DFT results

Crystal, Functional, Remark, Result
the reaction SiHF2* → SiF2* + H* on Ru/Si-terminated CsCl-type RuSi(110), harmonic transition-state theory on optB88-vdW//rev-vdW-DF2, the same calculation in rev-vdW-DF2 missed its lab check on barriers, "base-10 logarithm of the forward reaction rate constant in s⁻¹ at 200 °C 8.9; base-10 logarithm of the forward reaction rate constant in s⁻¹ at 300 °C 9.7; base-10 logarithm of the forward reaction rate constant in s⁻¹ at 400 °C 10.4; log10 of the reverse rate constant in s⁻¹ at 300 °C, per site at unit coverages 10.5"
reaction H2* + I* → HI* + H* on Al-terminated θ-CuAl2(001), harmonic transition-state theory on optB88-vdW//rev-vdW-DF2, "the same calculation in rev-vdW-DF2 missed its lab check on barriers; only an estimate, as no saddle converged", "log10 of the forward rate constant in s⁻¹ at 200 °C, per site at unit coverages -3.2; log10 of the forward rate constant in s⁻¹ at 300 °C, per site at unit coverages -0.9; log10 of the forward rate constant in s⁻¹ at 400 °C, per site at unit coverages 0.7; log10 of the reverse rate constant in s⁻¹ at 300 °C, per site at unit coverages 13.0"
the reaction cyclo[C(C)CCHCHCH]* → CCHCHCHCC* on Ir(211), harmonic transition-state theory on rev-vdW-DF2, this method missed its lab check on barriers, base-10 logarithm of the forward reaction rate constant in s⁻¹ at 200 °C 1.4; base-10 logarithm of the forward reaction rate constant in s⁻¹ at 300 °C 3.5; base-10 logarithm of the forward reaction rate constant in s⁻¹ at 400 °C 5.0; log10(k_rev/s⁻¹) at 300 °C 2.9
the reaction Si(CH3)2(OC(CF3)(CHC(CF3)(O)))* → Si(CH3)(OC(CF3)(CHC(CF3)(O)))* + CH3* on Ru(0001), harmonic transition-state theory on rev-vdW-DF2, this method missed its lab check on barriers, "base-10 logarithm of the forward reaction rate constant in s⁻¹ at 200 °C 10.5; base-10 logarithm of the forward reaction rate constant in s⁻¹ at 300 °C 10.9; base-10 logarithm of the forward reaction rate constant in s⁻¹ at 400 °C 11.2; log10 of the reverse rate constant in s⁻¹ at 300 °C, per site at unit coverages 5.8"
TiCl3* → TiCl2* + Cl* on the Al-terminated Al3Ti(110) surface, harmonic transition-state theory on optB88-vdW//rev-vdW-DF2, the same calculation in rev-vdW-DF2 missed its lab check on barriers, "base-10 logarithm of the forward reaction rate constant in s⁻¹ at 200 °C 9.0; base-10 logarithm of the forward reaction rate constant in s⁻¹ at 300 °C 9.7; base-10 logarithm of the forward reaction rate constant in s⁻¹ at 400 °C 10.2; log10 of the reverse rate constant in s⁻¹ at 300 °C, per site at unit coverages 11.7"
reaction Ti(CH3)(Cp)* → Ti(CH3)* + (Cp)* on N/Ti-terminated TiN(100), harmonic transition-state theory on rev-vdW-DF2, "this method missed its lab check on barriers; only an estimate, as no saddle converged", "base-10 logarithm of the forward reaction rate constant in s⁻¹ at 200 °C -12.9; base-10 logarithm of the forward reaction rate constant in s⁻¹ at 300 °C -8.3; base-10 logarithm of the forward reaction rate constant in s⁻¹ at 400 °C -5.1; log10 of the reverse rate constant in s⁻¹ at 300 °C, per site at unit coverages 7.5"
surface reaction CCHCHCHCHCC(ads) + O(ads) → CCCHCHCHCC(ads) + OH(ads) on Mo(110), harmonic transition-state theory on RPBE//rev-vdW-DF2, -, "log10 of the forward rate constant in s⁻¹ at 200 °C, per site at unit coverages -7.7; log10 of the forward rate constant in s⁻¹ at 300 °C, per site at unit coverages -4.1; log10 of the forward rate constant in s⁻¹ at 400 °C, per site at unit coverages -1.5; log10 of the reverse rate constant in s⁻¹ at 300 °C, per site at unit coverages 3.7"
the reaction Mo(N(CH3)2)3(NH2)* → Mo(N(CH3)2)3(NH)* + H* on Mo/N-terminated β-Mo2N(001), harmonic transition-state theory on r2SCAN+rVV10//rev-vdW-DF2, the same calculation in rev-vdW-DF2 missed its lab check on barriers, "base-10 logarithm of the forward reaction rate constant in s⁻¹ at 200 °C 4.9; base-10 logarithm of the forward reaction rate constant in s⁻¹ at 300 °C 6.4; base-10 logarithm of the forward reaction rate constant in s⁻¹ at 400 °C 7.4; log10 of the reverse rate constant in s⁻¹ at 300 °C, per site at unit coverages 0.6"